DFT results

crystal, system, method, remark, "layer-averaged bond length for cation layer 1 (layer 1 outermost, both faces averaged) [Å]", "layer-averaged bond length for cation layer 2 (layer 1 outermost, both faces averaged) [Å]", "layer-averaged bond length for cation layer 3 (layer 1 outermost, both faces averaged) [Å]"
isolated slab with 6 metal-atom layers built from bulk antipolar Pbca Hf0.5Zr0.5O2 in the (100) orientation, "2 NH3 adsorbed on each side of the slab per 27 Å² cell, Hf and Zr on alternating planes, indexed to a 10.0 × 5.2 × 5.1 Å bulk cell", r²SCAN+rVV10, not checked against measurements, 2.147, 2.138, 2.143